Computed values

Within PBE+U, CsMn2Ta3O10 (P4/mmm, #123) is found to have an E_f of -2.80 eV atom⁻¹.